Simulation summary

r²SCAN+rVV10 run on unsupported 6-cation-layer slab model of the rutile (P42/mnm) TiO₂ (100) surface, 2×2 cell, with 2 × (O added as a peroxide) on each face per 54 Å² cell (remark: not checked against measurements) finished: surface stress along the cell's 5.90 Å edge (positive if tensile) = 2.72 N/m, surface stress perpendicular to the cell's 5.90 Å edge (positive if tensile) = -0.25 N/m, magnitude of the shear surface stress along the cell's 5.90 Å edge = 0.00 N/m